First-principles data

We ran r2SCAN with spin–orbit coupling on CsNa(BH₄)₂ (R-3m) and found that its valence spin splitting is 0.00 meV, its valence spin splitting coefficient α is 0.00 eV Å, its conduction spin splitting is 0.00 meV and its conduction spin splitting coefficient α is 0.00 eV Å.
We ran r2SCAN with spin–orbit coupling on Ba₂Sn (Fm-3m) and found that its valence spin splitting is 0.00 meV, its valence spin splitting coefficient α is 0.00 eV Å, its conduction spin splitting is 0.00 meV and its conduction spin splitting coefficient α is 0.00 eV Å.
We ran r2SCAN with spin–orbit coupling on C2H5Li2NO6S (Pna21) and found that its valence spin splitting is 0.00 meV and its conduction spin splitting is 0.00 meV.
When La2WTe6O18 (P3c1) is calculated with r2SCAN with spin–orbit coupling, the valence spin splitting is 4 meV, the conduction spin splitting is 11 meV and the conduction spin splitting coefficient α is 0.25 eV Å.
When TlBeInF₄ (P2₁/m) is calculated with r2SCAN with spin–orbit coupling, the valence spin splitting is 0.00 meV, the valence spin splitting coefficient α is 0.00 eV Å, the conduction spin splitting is 0.00 meV and the conduction spin splitting coefficient α is 0.00 eV Å.
We ran r2SCAN with spin–orbit coupling on C₂₀H₁₀F₂N₂O₂ (P-1) and found that its valence spin splitting is 0.00 meV, its valence spin splitting coefficient α is 0.00 eV Å, its conduction spin splitting is 0.00 meV and its conduction spin splitting coefficient α is 0.00 eV Å.
When rosiaite-type CaSb₂O₆ is calculated with r2SCAN with spin–orbit coupling, the valence spin splitting is 0.00 meV, the valence spin splitting coefficient α is 0.00 eV Å, the conduction spin splitting is 0.00 meV and the conduction spin splitting coefficient α is 0.00 eV Å.
We ran r2SCAN with spin–orbit coupling on C2H8NNaO6P2 (P-1) and found that its valence spin splitting is 0.00 meV, its valence spin splitting coefficient α is 0.00 eV Å, its conduction spin splitting is 0.00 meV and its conduction spin splitting coefficient α is 0.00 eV Å.
We ran r2SCAN with spin–orbit coupling on SrF₄ (C2/m) and found that its valence spin splitting is 0.00 meV, its valence spin splitting coefficient α is 0.00 eV Å, its conduction spin splitting is 0.00 meV and its conduction spin splitting coefficient α is 0.00 eV Å.
We ran r2SCAN with spin–orbit coupling on Ba2PO3N (Pnma) and found that its valence spin splitting is 0.00 meV, its valence spin splitting coefficient α is 0.00 eV Å, its conduction spin splitting is 0.00 meV and its conduction spin splitting coefficient α is 0.00 eV Å.
When MgSe2 (P63/mmc) is calculated with r2SCAN with spin–orbit coupling, the valence spin splitting is 0.00 meV, the valence spin splitting coefficient α is 0.00 eV Å, the conduction spin splitting is 0.00 meV and the conduction spin splitting coefficient α is 0.00 eV Å.
When Ca3Be2TiSi2As6O20 (P-3c1) is calculated with r2SCAN with spin–orbit coupling, the valence spin splitting is 0.00 meV, the valence spin splitting coefficient α is 0.00 eV Å, the conduction spin splitting is 0.00 meV and the conduction spin splitting coefficient α is 0.00 eV Å.
When rhombohedral KIO3 (R3m) is calculated with r2SCAN with spin–orbit coupling, the valence spin splitting is 65 meV, the valence spin splitting coefficient α is 0.60 eV Å, the conduction spin splitting is 100 meV and the conduction spin splitting coefficient α is 0.96 eV Å.
When CsCaBiCl₆ (P312) is calculated with r2SCAN with spin–orbit coupling, the valence spin splitting is 14 meV and the conduction spin splitting is 220 meV.
We ran r2SCAN with spin–orbit coupling on RbNb(AsO4)2 (C2/m) and found that its valence spin splitting is 0.00 meV, its valence spin splitting coefficient α is 0.00 eV Å, its conduction spin splitting is 0.00 meV and its conduction spin splitting coefficient α is 0.00 eV Å.
We ran r2SCAN with spin–orbit coupling on Ba3SrSn2 (Ibam) and found that its valence spin splitting is 0.00 meV, its valence spin splitting coefficient α is 0.00 eV Å, its conduction spin splitting is 0.00 meV and its conduction spin splitting coefficient α is 0.00 eV Å.